Computed values

Q: What does r²SCAN give for MnAl₂TiO₆ (space group R3, rhombohedral) (remark: not the ground state)?
A: The elastic constant C33 is 337.4 GPa, the elastic constant C44 is 94.48 GPa, the largest spin moment on one atom is 4.217 μB, the Poisson's ratio (Hill average) is 0.291, the longitudinal speed of sound in a polycrystal is 8.964 km/s and the transverse speed of sound in a polycrystal is 4.866 km/s.